[LDA] CeCuOTe (P4/nmm), (100) surface, 8.1 Å film: work function φ = 2.75 eV
[r2SCAN+D3(BJ)-ATM] WMo₃ReS₁₀ (No. 8), sheet, 1 layer: work function φ = 4.25 eV
[r2SCAN+SOC] (001) CrAl₈ surface (No. 139), 3.9 Å film: work function φ = 4.51 eV
[r2SCAN+SOC] (110) TiAgZnIn surface (No. 99), 4.2 Å film: work function φ = 4.20 eV
[PBEsol] (111) δ-TiH₂ surface (No. 225), 15.2 Å film: work function φ = 4.26 eV
[r2SCAN] Ca6NiSb2 (P-62m), (10-10) surface, 21.4 Å film: work function φ = 2.77 eV
[r2SCAN+D3(BJ)-ATM] (11-20) BaPdAgZn surface (No. 160), 6.7 Å film: work function φ = 3.06 eV
[HSE06] (100) Ti₂Ru surface (No. 139), 6.1 Å film: work function φ = 3.48 eV
[HSEsol] EuVO₄, (001) film, about 11 Å thick, with S for the outermost O (remark: doubtful: this k-mesh is coarse for a metal): work function φ = 5.42 eV
[PBEsol] (100) YPd₂Ge₂ surface (No. 139), 6.3 Å film: work function φ = 4.27 eV
[r2SCAN+D3(BJ)] (010) Sc₄CN surface (No. 12), 4.9 Å film: work function φ = 3.11 eV
[LDA] Y5RuCu4, (110) film, about 7 Å thick: work function φ = 2.99 eV